First-principles data

r2SCAN+U+rVV10 predicts that the (0 0 1) surface plane of rubidium chromium iodide (RbCrI3) in C2/c (outermost layer Rb, subsurface 2 I, from the bulk band edges) has an ionization potential of 4.77 eV.
DFT-r2SCAN gives the (001) surface of Ag5InF8 in C2/m (ending in half a plane of Ag over F, from the bulk band edges) an ionization potential of 6.46 eV.
DFT-HSE06 gives stillwellite-type barium borophosphate(11-20) surface (outermost layer 2 O, subsurface BaP, 2 O and 2 B, from the bulk band edges) an ionization potential of 7.86 eV.
r2SCAN+U gives the (1 0 1) surface plane of barium yttrium iron oxide (Ba2YFe3O8) in P4/mmm (outermost layer half a layer of O, subsurface O and BaFe, from the bulk band edges) an ionization potential of 3.94 eV.
DFT-r2SCAN gives the (1 1 0) surface plane of barium lanthanum platinum oxide (BaLa2PtO5) in P4/mbm (outermost layer half a layer of Ba2O2, subsurface La, from the bulk band edges) an ionization potential of 2.56 eV.
DFT-HSE06 predicts that the (1 0 1) surface plane of hafnium nickel antimonide (Hf3Ni4Sb4) in I-42m (outermost layer half a layer of Sb, subsurface Ni, from the bulk band edges) has an ionization potential of 4.67 eV.
DFT-HSE06 predicts that the (0 0 1) surface plane of titanium nickel antimonide (Ti3Ni4Sb4) in I-42m (outermost layer TiSb2, subsurface 2 Ni, from the bulk band edges) has an ionization potential of 5.04 eV.
DFT-HSE06 gives melilite-type Ba2CoSi2O7(0 0 1) surface (outermost layer 2 Ba, subsurface 2 O, from the bulk band edges) an ionization potential of 2.56 eV.
r2SCAN+U gives FeGa2(PO4)3(1 0 -1) surface in C2 (outermost layer O, subsurface O and GaPO2, from the bulk band edges) an ionization potential of 8.17 eV.
DFT-HSE06 gives the (1 0 -1) surface plane of gallium aluminum nitride (Ga3AlN4) in Cm (outermost layer GaAlN2, subsurface Ga2N2, from the bulk band edges) an ionization potential of 6.46 eV.
DFT-HSE06 gives the (1 1 0) surface plane of strontium cobalt tantalum oxide (Sr2CoTaO6) in Fm-3m (outermost layer half a layer of O, subsurface Sr2CoTaO2, from the bulk band edges) an ionization potential of 7.46 eV.
r2SCAN+rVV10 gives Eu4OBr6(10-10) surface in P63mc (outermost layer Br, subsurface 2 Br, from the bulk band edges) an ionization potential of 3.40 eV.
DFT-HSE06 gives MgGa2SiN4(1 1 0) surface in I-42m (outermost layer MgSiN2, subsurface N, from the bulk band edges) an ionization potential of 6.18 eV.
DFT-r2SCAN gives kotoite-type cadmium orthoborate(0 1 0) surface (outermost layer O, subsurface B, 2 O and 3 Cd, from the bulk band edges) an ionization potential of 7.98 eV.
r2SCAN+rVV10 gives Cd4Te3Se(1 0 0) surface in P-43m (outermost layer half a layer of Cd, subsurface TeSe, from the bulk band edges) an ionization potential of 5.40 eV.
DFT-r2SCAN predicts that the (001) surface of Gd2Zn(SO4)2(TeO3)2 in P-1 (ending in half a plane of Zn over O, from the bulk band edges) has an ionization potential of 6.59 eV.